First-principles data

r2SCAN+rVV10//rev-vdW-DF2 run on elementary step CH₂NH* → CH₂N* + H* on the Al-terminated (110) surface of γ-TiAl (remark: the same calculation in rev-vdW-DF2 missed its lab check; the slab's lower magnetic state isn't used) finished: intrinsic activation energy of the surface step, from the adsorbed reactant = 0.58 eV, energy of the activated complex relative to the reactant in the gas phase = -1.18 eV
r2SCAN run on the Σ11 (77-1)/(-5-57)[1-10] asymmetric tilt grain boundary in diamond-cubic Ge (remark: a lower structure may exist; may depend on the cell's size) finished: nearest-neighbour Ge–Ge distance = 2.38 angstrom
RPBE//r2SCAN+rVV10 run on Mo(110)-(2×1)-O surface (0.5 ML, threefold hollow sites), reaction H2 → H* + H* (dissociative adsorption), surface supercell of 1.12 nm² (remark: not checked against measurements) finished: E_ads before reaction (negative = bound) = 0.23 eV, E_rxn (product vs. separated reactants) = -0.47 eV
rev-vdW-DF2 on r2SCAN+rVV10 geometries run on single Sb adatom on suspended monolayer 1H (trigonal prismatic) MoS₂ with one Mo site occupied by Re (remark: the same calculation in r2SCAN+rVV10 missed its lab check; may not be converged; a lower state that displaces an atom of the sheet isn't counted) finished: binding energy at the most stable site, relative to the free atom (positive = bound) = 1.10 eV, energy of the most strongly bound site measured from the adatom state on the pristine sheet = -0.60 eV
r2SCAN run on wurtzite AlN with 8.33% Sr and 8.33% Ti on the cation sublattice, fully relaxed, single Al₄₀Sr₄Ti₄N₄₈ SQS finished: c-axis longitudinal acoustic velocity with piezoelectric stiffening = 9.51 km/s
r2SCAN run on indium zinc oxide (amorphous, 1 In per 3 Zn), Zn atom (bonded to 4 O; 3.94 Å from the defect) at an O vacancy holding one H (charge -1; as H on metal; the missing O was bonded to 1 In and 3 Zn; nearest metals In at 1.4 Å, Zn at 1.8 Å, Zn at 2.1 Å, Zn at 2.7 Å and Zn at 3.3 Å) (remark: such values missed their lab check; a learned potential made the glass; it may ionize in a larger cell; metals trap two of the electrons, and in HSE06 such forms are almost never as stable as charge +1) finished: ⁶⁷Zn NMR quadrupolar coupling parameter C_Q = 16.2 MHz, EFG tensor asymmetry = 0.40
r2SCAN-D4//ωB97X-D3(BJ) run on gaseous Al(tBu)2, name: bis(tert-butyl)aluminium (remark: not checked against measurements) finished: first vertical ionization energy = 6.53 eV, vertical EA = 0.62 eV, adiabatic electron affinity (EA_a) = 0.96 eV, first VDE of the corresponding monoanion = 1.21 eV
PBEsol run on (223) scandium trialuminide surface, L12 structure, unreconstructed, vicinal to (111), second lowest-energy edge termination in PBEsol at midway chemical potentials, whose least coordinated atom is Al with 7 neighbours, with 0.33 fewer Sc atoms per period than the crystal and its terraces would have (remark: not checked against measurements) finished: surface energy (chemical potentials midway between the pure elements' limits) = 1.58 J m-2
LDA run on perovskite-phase SrTiO₃ with Sn occupying 7 of the Ti sites in 8 formula units, single quasirandom configuration, fully relaxed at zero pressure (remark: not checked against measurements) finished: energy of formation from the perovskites, 0.125 SrTiO₃ + 0.875 SrSnO₃ = 21.1 meV per formula unit
r2SCAN-D4//ωB97X-D3(BJ) run on gaseous IrCp(CO)(CNMe), name: carbonyl(cyclopentadienyl)(methyl isocyanide)iridium (remark: not checked against measurements; the ion is at best metastable; a dipole-bound anion wouldn't show in this basis) finished: adiabatic electron affinity (EA_a) = 0.16 eV
rev-vdW-DF2 run on adsorbed Ti(HI)(NH)I₂ on N/Ti-terminated TiN(100) (remark: some starts fell apart, so it may be short-lived) finished: minimum adsorbate–surface Ti–N distance = 1.98 angstrom, shortest bond between an Ti atom of the adsorbate and an Ti atom of the surface = 2.81 angstrom, minimum adsorbate–surface I–Ti distance = 3.00 angstrom, minimum adsorbate–surface N–Ti distance = 2.04 angstrom, length of the longest Ti-I bond within the adsorbed species = 3.14 angstrom, I-H bond length of the adsorbed species = 1.66 angstrom
HSE06 run on Sn₃PtBa in I4mm, #107, r2SCAN-relaxed structure finished: ⟨vF⟩ = 8.54 ×10⁵ m/s